[HSE06] interstitial O in amorphous In-Ga-Zn oxide (In:Ga:Zn = 1:4:1), at a site where it rests at charge 0 as a peroxide ion, with O bonded to Ga at 2.03 Å, Ga at 2.10 Å, and O bonded to Zn at 2.03 Å, In at 2.17 Å, In at 2.25 Å (remark: a learned potential made the glass; not checked against measurements, and a related check on crystals missed; a single hole may be bound too weakly; one site in one model): (0/-1) thermodynamic transition level below the conduction band edge = 1.11 eV, (-1/-2) thermodynamic transition level below the conduction band edge = 1.85 eV, (0/-1) thermodynamic transition level above the valence band edge = 1.88 eV, (-1/-2) thermodynamic transition level above the valence band edge = 1.14 eV
[a mean-field microkinetic model on optB88-vdW//rev-vdW-DF2 (worse than guessing on published processes)] thermal ALD, film: TaSi₂, starting surface: TaSi₂(10-12), Si-terminated, pulse sequence: Ta(CH₃O)₅, Si₂H₆, doses: 10 Pa for 2 s then 100 Pa for 10 s, with 5 s purges (remark: this model missed its lab check; growth from the precursor alone may be false; the model has no sink for the precursor's carbon, so any that stays limits growth; saturation is unsure, as dense layers rebuild the surface; no growth of TaSi2, with solid C favoured; that may be false, as this functional puts deposition too far uphill; not yet steady): net per-cycle Si growth at 300 °C = 0.0081 atoms/nm², net per-cycle Ta growth at 300 °C = 0.00 atoms/nm²
[r²SCAN + a Boltzmann size-effect model] MoP [P-6m2], (11-20) top surface, current in that plane and perpendicular to [0001], single crystal with fully diffuse surfaces (remark: not checked against measurements; its bulk resistivity comes from a calculation that missed its lab check): resistivity of a 5 nm wide square wire at 295 K = 38.0 μΩ cm, resistivity of a 10 nm wide square wire at 295 K = 24.9 μΩ cm, resistivity of a 20 nm wide square wire at 295 K = 18.3 μΩ cm
[rev-vdW-DF2] solid-to-gas conversion of 1/2 Co₂(CO)₈ into CoC₄O₄, molecular crystal, space group P21/m, 4 formula units per primitive cell (remark: this method missed its lab check on differences between like compounds; this functional's sublimation energies depend on the pseudopotentials): energy of sublimation in the static-lattice approximation = 135.1 kJ/mol, ΔH_subl at T = 298 K = 128.1 kJ/mol
[scalar-relativistic LDA] an isolated pair of neutral H and Xe atoms, lowest electronic state found, head-on collision, by centre-of-mass energy (remark: not checked against measurements): internuclear separation at closest approach for E = 1 eV = 1.705 angstrom, internuclear separation at closest approach for E = 3 eV = 1.413 angstrom, internuclear separation at closest approach for E = 10 eV = 1.099 angstrom, internuclear separation at closest approach for E = 30 eV = 0.833 angstrom, internuclear separation at closest approach for E = 100 eV = 0.566 angstrom, internuclear separation at closest approach for E = 300 eV = 0.368 angstrom
[LC-ωPBE-D3(BJ)/SMD//B3LYP-D4 with no outer waters] aqueous conversion of [Zn(C2H3N3)2(H2O)4]²⁺ (octahedral, singlet, ligand bound by 2 ring N, protonated at ring N ×2) to [Zn(C2H3N3)2(H2O)2]²⁺ (tetrahedral, singlet, ligand bound by 2 ring N, protonated at ring N ×2), balanced by liquid water; ligand, in any protonation state: 1,2,4-triazole (remark: not checked against measurements): standard Gibbs energy difference (products − reactants) at 25 °C = -17.2 kJ/mol
[PW6B95-D3(BJ)//ωB97X-D3(BJ)] gas-phase ligand exchange Ru(CH3)Cp(CO)2 + SiH2Cl2 → RuCpCl(CO)2 + SiH2ClCH3 (remark: not checked against measurements): ΔrH(298 K) = -13.5 kJ/mol
[HSE06 on r²SCAN geometries] a-In–Ga–Zn–O with cation ratio In:Ga:Zn = 2:1:1, O atom (bonded to 2 In and 1 Ga at 1.86 to 2.08 Å), defect-free, quenched sample 1 (remark: such values missed their lab check; a learned potential made the glass): ¹⁷O quadrupolar coupling constant C_Q = 4.62 MHz
[RPBE//rev-vdW-DF2] the reaction NHNH* → 2 NH* on Ir(211) (remark: not checked against measurements): reaction energy at infinite separation of the adsorbed species = -1.03 eV
[CCSD(T)//ωB97X-D3(BJ)] the gas-phase dissociative electron attachment e⁻ + TaF(OH) → TaF + OH⁻ (remark: not checked against measurements; a ground state's spin is unsure; spin-contaminated): Eth (thermochemical, 0 K) = 3.61 eV
[transition-state theory with Eckart tunneling on ωB97M-V//ωB97X-D3(BJ)] the gas-phase protolysis WOF4 + HCl → WOClF3 + HF (remark: this method missed its lab check on rates): common logarithm of the high-pressure limiting rate coefficient in cm³ molecule⁻¹ s⁻¹ at 100 °C = -20.3, common logarithm of the high-pressure limiting rate coefficient in cm³ molecule⁻¹ s⁻¹ at 200 °C = -18.8, common logarithm of the high-pressure limiting rate coefficient in cm³ molecule⁻¹ s⁻¹ at 300 °C = -17.8, common logarithm of the high-pressure limiting rate coefficient in cm³ molecule⁻¹ s⁻¹ at 400 °C = -17.0
[B2GP-PLYP-D3(BJ)//ωB97X-D3(BJ)] electron-attachment-induced cleavage of vapor-phase TiHCl₃ into neutral TiHCl₂ and the atomic chlorine anion (remark: not checked against measurements): Eth (thermochemical, 0 K) = 0.77 eV
[r²SCAN + one-dimensional multiphonon theory with HSE06 coupling] diamond cubic Si [Fd-3m], Au on Si's site next to interstitial F, net spin 2 μB at charge 0 and 1 μB at charge -1 (remark: it has rearranged away from the named sites; the spin is unsure; a lower electronic state was found; one vibration describes it poorly; such values missed their lab check badly, and real capture can be far faster): direct multiphonon-emission cross section for conduction-band electron capture at 300 K, q = 0 = 2.4e-14 cm²
[r²SCAN+rVV10] tetragonal (P42/nmc) Hf0.5Zr0.5O2 with Ga on 18.8% of the cation sites and compensating vacancies on 4.69% of the O sites, stress-free, one quasi-random Hf13Zr13Ga6O61 cell (remark: the tetragonal cell is distorted, and is tetragonal only on average): effective coordination number of Ga = 4.5, d_mean(Ga), bond length = 1.912 angstrom, effective coordination number of Hf = 6.7, d_mean(Hf), bond length = 2.132 angstrom, effective coordination number of Zr = 6.3, d_mean(Zr), bond length = 2.132 angstrom
[PBEsol ΔSCF on r²SCAN+rVV10 geometries] amorphous SiO₂ bearing 4.1 OH groups per square nanometer, C atom (in C2H8N, which has no bond to the surface; bonded to 3 H and N; one of 2 alike) of reacted HNMe2 (turned into C2H8N (with H from the slab, with no bond to the surface)), coverage 0.69 per nm² (remark: its lab check passed, but had no case like this; one small patch, and a learned potential made the glass; the surface is metastable, as it has a lower form; other products may be lower): EB(C 1s) (adsorbate-free surface E_vac = 0, calibrated to one experimental line) = 292.13 eV
[r²SCAN+rVV10//rev-vdW-DF2] scission of surface-bound SiH₃SiH₂ into surface-bound SiH₃ and SiH₂ on Ru(10-15) (remark: the same calculation in rev-vdW-DF2 missed its lab check; an adsorbate has partly split; a lower path, on which other bonds change too, may exist): activation energy (Ea) relative to the adsorbed reactant state = 0.36 eV